Computed values

Task: estimate the r2SCAN+rVV10 result for monoclinic CeRb$_{3}$Sc$_{2}$Te$_{6}$ (C2/m).
Answer: nearest-neighbour Sc–Te distance 2.98 Å, nearest-neighbour Ce–Te distance 3.17 Å and nearest-neighbour Rb–Te distance 3.52 Å

Q: What does DFT-r2SCAN give for SrCu2Zn (R3m)?
A: The Cu–Cu nearest-neighbor distance is 2.46 Å, the nearest-neighbour Cu–Zn distance is 2.48 Å and the nearest-neighbour Sr–Zn distance is 3.04 Å.

Task: estimate the DFT-r2SCAN result for Zr4ZnO2 (Cmcm).
Answer: nearest-neighbour Zr–O distance 2.20 Å and nearest-neighbour Zr–Zn distance 2.69 Å

Task: estimate the r2SCAN+U result for cubic BiCuF$_{6}$ (Fm-3m).
Answer: nearest-neighbour Cu–F distance 1.90 Å and nearest-neighbour Bi–F distance 2.21 Å

Q: What does DFT-r2SCAN give for tetragonal Si$_{2}$Y$_{5}$Zn (I4/mcm)?
A: The Si–Si nearest-neighbor distance is 2.59 Å, the nearest-neighbour Y–Si distance is 2.97 Å and the nearest-neighbour Y–Zn distance is 3.17 Å.

Q: What does DFT-r2SCAN give for monoclinic MgO$_{5}$Ti$_{2}$ (P2$_{1}$)?
A: The nearest-neighbour Ti–O distance is 1.79 Å and the nearest-neighbour Mg–O distance is 1.98 Å.

Task: estimate the r2SCAN+U result for monoclinic GaNaNpO$_{5}$ (C2/c).
Answer: nearest-neighbour Ga–O distance 1.84 Å, nearest-neighbour Np–O distance 2.03 Å and nearest-neighbour Na–O distance 2.36 Å

Task: estimate the r2SCAN+rVV10 result for monoclinic C$_{6}$H$_{4}$N$_{8}$O$_{3}$ (C2/c).
Answer: nearest-neighbour H–N distance 1.01 Å, nearest-neighbour C–N distance 1.31 Å and nearest-neighbour O–N distance 1.35 Å

Task: estimate the DFT-r2SCAN result for NaLi2IrCl6 (R3).
Answer: nearest-neighbour Ir–Cl distance 2.35 Å, nearest-neighbour Li–Cl distance 2.48 Å and nearest-neighbour Na–Cl distance 2.69 Å

Task: estimate the r2SCAN+rVV10 result for CsReH2Br8 (C2/m).
Answer: nearest-neighbour H–Br distance 1.47 Å, nearest-neighbour Re–Br distance 2.48 Å and nearest-neighbour Cs–Br distance 3.56 Å

Q: What does DFT-r2SCAN give for monoclinic MoN$_{4}$Sr$_{3}$ (C2/c)?
A: The nearest-neighbour Mo–N distance is 1.85 Å and the nearest-neighbour Sr–N distance is 2.48 Å.

Task: estimate the DFT-r2SCAN result for hexagonal HfNiP (P6$_{3}$/mmc).
Answer: nearest-neighbour Ni–P distance 2.14 Å and nearest-neighbour Hf–Ni distance 2.80 Å